First-principles data

[rev-vdW-DF2] tetragonal tin selenide in I4/mmm: mass density = 6.029 g/cm³, average nearest-neighbor distance ⟨d_NN⟩ = 3.003 Å, a-axis length = 4.248 Å, length of lattice vector c = 6.035 Å, mean distance d_avg of the 4 nearest atoms from the Se site = 3.004 Å; vs measured: SnSe (Pnma): density 6.179 g/cm³ (273 K)
[PBE+D3(BJ)] cubic hafnium disulfide in Pa3̄: mass density = 6.621 g/cm³, average nearest-neighbor distance ⟨d_NN⟩ = 2.555 Å, a-axis length = 6.244 Å, smallest separation between any hafnium atom and another atom = 2.555 Å; vs measured: HfS2 (hexagonal, P-3m1): density 6.03 g/cm³ (theoretical density)
[DFT-PBE] orthorhombic W₃Ti₂ in Fmmm: mass density = 13.07 g/cm³, average nearest-neighbor distance ⟨d_NN⟩ = 2.736 Å, a-axis length = 3.174 Å, lattice constant b = 4.548 Å, length of lattice vector c = 22.80 Å, mean distance d_avg of the 8 nearest atoms from the Ti site = 2.807 Å
[DFT-PBE] tetragonal KCr₂As₂ in I4/mmm: mass density = 4.212 g/cm³, average nearest-neighbor distance ⟨d_NN⟩ = 2.675 Å, a-axis length = 4.145 Å, length of lattice vector c = 13.45 Å, mean distance d_avg of the 8 nearest atoms from the Cr site = 2.689 Å
[DFT-PBEsol] tetragonal vanadium pentasulfide in I4/mmm: mass density = 2.199 g/cm³, average nearest-neighbor distance ⟨d_NN⟩ = 2.179 Å, a-axis length = 6.053 Å, length of lattice vector c = 10.80 Å, mean distance d_avg of the 2 nearest atoms from the S site = 2.198 Å; vs measured: V2S5 (phase not stated): density 3 g/cm³ (288 to 298 K)
[PBE+D3(BJ)] trigonal ordered SnS₁.₅Te₀.₅ in P3m1: mass density = 5.405 g/cm³, average nearest-neighbor distance ⟨d_NN⟩ = 2.721 Å, a-axis length = 3.573 Å, length of lattice vector c = 12.82 Å, Sn-site bond distance averaged over the first neighbor shell = 2.620 Å
[DFT-r2SCAN] trigonal MgZn₂O₃ in P3m1: mass density = 4.745 g/cm³, average nearest-neighbor distance ⟨d_NN⟩ = 1.969 Å, a-axis length = 3.228 Å, length of lattice vector c = 7.876 Å, mean distance d_avg of the 4 nearest atoms from the Mg site = 1.964 Å
[DFT-PBEsol] rhombohedral AgScPt₃O₈ in R3m: mass density = 8.946 g/cm³, average nearest-neighbor distance ⟨d_NN⟩ = 2.043 Å, a-axis length = 6.166 Å, length of lattice vector c = 14.65 Å, mean distance d_avg of the 6 nearest atoms from the Sc site = 2.177 Å
[DFT-PBE] rhombohedral SrSc₂TiO₆ in R32: mass density = 4.104 g/cm³, average nearest-neighbor distance ⟨d_NN⟩ = 1.976 Å, a-axis length = 5.601 Å, length of lattice vector c = 14.36 Å, mean distance d_avg of the 3 nearest atoms from the Ti site = 1.840 Å
[DFT-PBEsol] tetragonal PbSi₃ in P4̄m2: mass density = 5.012 g/cm³, average nearest-neighbor distance ⟨d_NN⟩ = 2.452 Å, a-axis length = 4.059 Å, length of lattice vector c = 5.861 Å, mean distance d_avg of the 4 nearest atoms from the Pb site = 2.620 Å
[DFT-PBEsol] hexagonal Nb₄As₂O in P6̄m2: mass density = 7.782 g/cm³, average nearest-neighbor distance ⟨d_NN⟩ = 2.301 Å, a-axis length = 3.474 Å, length of lattice vector c = 10.97 Å, mean distance d_avg of the 6 nearest atoms from the As site = 2.618 Å
[DFT-PBEsol] trigonal TaCrN₂ in P3m1, spins alternating (10-11) planes: mass density = 9.664 g/cm³, average nearest-neighbor distance ⟨d_NN⟩ = 1.946 Å